Formula	Method	Result
orthorhombic CaNb2O4 (010) on top of monoclinic MnPS3 (001)	r2SCAN+rVV10 with HSE06 band edges	ΔE_v (CaNb2O4 relative to MnPS3) 2.00 eV; ΔE_c (CaNb2O4 relative to MnPS3) 1.11 eV
cubic CaTe (100) on top of cubic CdTe (110)	r2SCAN+rVV10 with HSE06 band edges	ΔE_v (CaTe relative to CdTe) -0.0451 eV; ΔE_c (CaTe relative to CdTe) 0.688 eV
trigonal BaSb2O6 (10-12) on top of trigonal CaSb2O6 (10-12)	r2SCAN+rVV10 with HSE06 band edges	ΔE_v (BaSb2O6 relative to CaSb2O6) -0.168 eV; ΔE_c (BaSb2O6 relative to CaSb2O6) -0.107 eV
Si0.96875Sn0.03125/Si on Si(001)	HSE06 with spin–orbit coupling	ΔE_c (Si relative to Si0.96875Sn0.03125) 0.0110 eV; ΔE_v (Si0.96875Sn0.03125 relative to Si) 0.141 eV; theoretical bandgap of Si0.96875Sn0.03125 0.971 eV; theoretical bandgap of Si 1.12 eV